[r²SCAN] palladium zinc antimonide (Pd6ZnSb2) (space group P-62m, hexagonal): absorptive part of the interband relative permittivity at 3 eV = 12, absorptive part of the interband relative permittivity at 5 eV = 7.0
[r²SCAN] Mn2GaC MAX phase (space group P6_3/mmc, hexagonal): absorptive part of the interband relative permittivity at 3 eV = 15, absorptive part of the interband relative permittivity at 5 eV = 15
[r²SCAN] Y-Ti-Nb compound YTi2Nb (space group P4/mmm, tetragonal): absorptive part of the interband relative permittivity at 3 eV = 16, absorptive part of the interband relative permittivity at 5 eV = 7.6
[r²SCAN] cobalt nickel nitride (Co3NiN) (space group Pm-3m, cubic): absorptive part of the interband relative permittivity at 3 eV = 12, absorptive part of the interband relative permittivity at 5 eV = 8.6
[r²SCAN] yttrium thorium phosphide (YTh3P4) (space group Pm-3m, cubic): absorptive part of the interband relative permittivity at 3 eV = 7.0, absorptive part of the interband relative permittivity at 5 eV = 10
[r²SCAN] barium nickel antimonide (BaNi3Sb2) (space group C2/m, monoclinic): absorptive part of the interband relative permittivity at 3 eV = 7.8, absorptive part of the interband relative permittivity at 5 eV = 7.4
[r²SCAN] Y-Mg-Pt compound YMgPt2 (space group P4/mmm, tetragonal): absorptive part of the interband relative permittivity at 0.5 eV = 78, absorptive part of the interband relative permittivity at 0.75 eV = 52, absorptive part of the interband relative permittivity at 1 eV = 33, absorptive part of the interband relative permittivity at 1.25 eV = 16, absorptive part of the interband relative permittivity at 1.5 eV = 19, absorptive part of the interband relative permittivity at 2 eV = 9.5
[r²SCAN] scandium iridium boride (Sc3IrB7) (space group Cmcm, orthorhombic): absorptive part of the interband relative permittivity at 3 eV = 12, absorptive part of the interband relative permittivity at 5 eV = 9.2
[r²SCAN] Ba-Au-Sn compound BaAu4Sn (space group Cmcm, orthorhombic): absorptive part of the interband relative permittivity at 3 eV = 11, absorptive part of the interband relative permittivity at 5 eV = 5.0
[r²SCAN] lithium rhodium silicide (Li2RhSi2) (space group R-3m, rhombohedral): absorptive part of the interband relative permittivity at 0.5 eV = 11, absorptive part of the interband relative permittivity at 0.75 eV = 6.7, absorptive part of the interband relative permittivity at 1 eV = 6.1, absorptive part of the interband relative permittivity at 1.25 eV = 4.9, absorptive part of the interband relative permittivity at 1.5 eV = 6.0, absorptive part of the interband relative permittivity at 2 eV = 13
[r²SCAN] Au-Ga-Al compound AuGaAl (space group P4_2/mmc, tetragonal): absorptive part of the interband relative permittivity at 0.5 eV = 35, absorptive part of the interband relative permittivity at 0.75 eV = 14, absorptive part of the interband relative permittivity at 1 eV = 8.1, absorptive part of the interband relative permittivity at 1.25 eV = 6.5, absorptive part of the interband relative permittivity at 1.5 eV = 6.0, absorptive part of the interband relative permittivity at 2 eV = 7.1
[r²SCAN] Ba-Ag-Au-Ga compound Ba2AgAu4Ga3 (space group P-4m2, tetragonal): absorptive part of the interband relative permittivity at 0.5 eV = 64, absorptive part of the interband relative permittivity at 0.75 eV = 39, absorptive part of the interband relative permittivity at 1 eV = 32, absorptive part of the interband relative permittivity at 1.25 eV = 26, absorptive part of the interband relative permittivity at 1.5 eV = 24, absorptive part of the interband relative permittivity at 2 eV = 16
[r²SCAN] Ba-Au-In compound BaAu2In (space group Pnma, orthorhombic): absorptive part of the interband relative permittivity at 0.5 eV = 58, absorptive part of the interband relative permittivity at 0.75 eV = 60, absorptive part of the interband relative permittivity at 1 eV = 45, absorptive part of the interband relative permittivity at 1.25 eV = 25, absorptive part of the interband relative permittivity at 1.5 eV = 19, absorptive part of the interband relative permittivity at 2 eV = 14
[r²SCAN] palladium copper silicide (Pd4Cu5Si) (space group P-1, triclinic): absorptive part of the interband relative permittivity at 0.5 eV = 83, absorptive part of the interband relative permittivity at 0.75 eV = 45, absorptive part of the interband relative permittivity at 1 eV = 30, absorptive part of the interband relative permittivity at 1.25 eV = 26, absorptive part of the interband relative permittivity at 1.5 eV = 25, absorptive part of the interband relative permittivity at 2 eV = 17
[r²SCAN] Pd-Au-Zn compound Pd2Au5Zn5 (space group C2/m, monoclinic): absorptive part of the interband relative permittivity at 0.5 eV = 125, absorptive part of the interband relative permittivity at 0.75 eV = 56, absorptive part of the interband relative permittivity at 1 eV = 29, absorptive part of the interband relative permittivity at 1.25 eV = 21, absorptive part of the interband relative permittivity at 1.5 eV = 14, absorptive part of the interband relative permittivity at 2 eV = 6.4
[r²SCAN] Li-Sn compound Li2Sn5 (space group P4/mbm, tetragonal): absorptive part of the interband relative permittivity at 0.5 eV = 112, absorptive part of the interband relative permittivity at 0.75 eV = 88, absorptive part of the interband relative permittivity at 1 eV = 53, absorptive part of the interband relative permittivity at 1.25 eV = 36, absorptive part of the interband relative permittivity at 1.5 eV = 26, absorptive part of the interband relative permittivity at 2 eV = 15
[r²SCAN] Ba-Au-In compound BaAu3In (space group Cmcm, orthorhombic): absorptive part of the interband relative permittivity at 0.5 eV = 77, absorptive part of the interband relative permittivity at 0.75 eV = 57, absorptive part of the interband relative permittivity at 1 eV = 44, absorptive part of the interband relative permittivity at 1.25 eV = 28, absorptive part of the interband relative permittivity at 1.5 eV = 25, absorptive part of the interband relative permittivity at 2 eV = 17
[r²SCAN] Ta-Ni-Ir compound TaNi2Ir (space group Cmcm, orthorhombic): absorptive part of the interband relative permittivity at 0.5 eV = 38, absorptive part of the interband relative permittivity at 0.75 eV = 35, absorptive part of the interband relative permittivity at 1 eV = 39, absorptive part of the interband relative permittivity at 1.25 eV = 47, absorptive part of the interband relative permittivity at 1.5 eV = 45, absorptive part of the interband relative permittivity at 2 eV = 33
[r2SCAN+rVV10] Sr2Eu2Bi2O (space group I4/mmm): absorptive part of the interband relative permittivity at 3 eV = 11, absorptive part of the interband relative permittivity at 5 eV = 7.6
[r²SCAN] lanthanum nickel rhodium germanide (La3Ni2Rh2Ge4) (space group Immm, orthorhombic): absorptive part of the interband relative permittivity at 0.5 eV = 68, absorptive part of the interband relative permittivity at 0.75 eV = 46, absorptive part of the interband relative permittivity at 1 eV = 36, absorptive part of the interband relative permittivity at 1.25 eV = 25, absorptive part of the interband relative permittivity at 1.5 eV = 16, absorptive part of the interband relative permittivity at 2 eV = 13
[r²SCAN] CuAu3Zn4 (space group R-3m): absorptive part of the interband relative permittivity at 3 eV = 12, absorptive part of the interband relative permittivity at 5 eV = 3.9
[r²SCAN] Sr-Pd-Ga compound SrPd3Ga4 (space group P4/mmm, tetragonal): absorptive part of the interband relative permittivity at 0.5 eV = 80, absorptive part of the interband relative permittivity at 0.75 eV = 42, absorptive part of the interband relative permittivity at 1 eV = 29, absorptive part of the interband relative permittivity at 1.25 eV = 27, absorptive part of the interband relative permittivity at 1.5 eV = 23, absorptive part of the interband relative permittivity at 2 eV = 13
[r²SCAN] potassium palladium hydride (K3Pd2H4) (space group Cmcm, orthorhombic): absorptive part of the interband relative permittivity at 0.5 eV = 1.1, absorptive part of the interband relative permittivity at 0.75 eV = 0.46, absorptive part of the interband relative permittivity at 1 eV = 0.38, absorptive part of the interband relative permittivity at 1.25 eV = 0.45, absorptive part of the interband relative permittivity at 1.5 eV = 0.44, absorptive part of the interband relative permittivity at 2 eV = 1.1
[r²SCAN] Nb-Zn compound NbZn13 (space group C2/m, monoclinic): absorptive part of the interband relative permittivity at 0.5 eV = 74, absorptive part of the interband relative permittivity at 0.75 eV = 60, absorptive part of the interband relative permittivity at 1 eV = 47, absorptive part of the interband relative permittivity at 1.25 eV = 46, absorptive part of the interband relative permittivity at 1.5 eV = 39, absorptive part of the interband relative permittivity at 2 eV = 32